1. orthorhombic Zr$_{2}$ZnAl in Cmmm, No. 65: DFT (r2SCAN) states at the Fermi level 0.69 per eV per atom
2. rhombohedral RbAuCl$_{2}$ in R$\bar{3}$m, No. 166: r2SCAN+rVV10 mean Bader charge (Rb) 0.88 e, mean Bader charge (Au) 0.28 e, mean Bader charge (Cl) -0.58 e
3. monoclinic KTlSiS$_{3}$ in C2/m, No. 12: r2SCAN+rVV10 field gradient Vzz (K) 1.26 ×10²¹ V/m², field gradient's asymmetry (K) 0.27, quadrupole coupling size (K) 1.83 MHz, highest NQR line (K) 0.928 MHz, field gradient Vzz (Tl) -10.2 ×10²¹ V/m², field gradient's asymmetry (Tl) 0.20
4. LaPtCuSn2 in P4/nmm: DFT (r2SCAN) states at Fermi level with spin-orbit coupling 0.39 per eV per atom
5. trigonal NaTlF$_{4}$ in P3$_{1}$21, No. 152: DFT (r2SCAN) mean Bader charge (Na) 0.91 e, mean Bader charge (Tl) 1.97 e, mean Bader charge (F) -0.72 e
6. YRh2Zn10 in Fmmm: DFT (r2SCAN) energy of formation -0.30 eV per atom
7. rock salt PuTe: r2SCAN+rVV10 wavelength (dip in reflectance) 510 nm, reflectance (dip in reflectance) 20 %
8. orthorhombic CoNi$_{2}$Pt$_{6}$ in Fmmm, No. 69: DFT (r2SCAN) nearest neighbours (Ni–Pt) 2.60 Å, nearest neighbours (Co–Pt) 2.61 Å